Calculated properties

TM predicts that TiAuAg in I4mm (on the lattice of ScAuAg) has a magnetic moment of 0.2 μB/atom.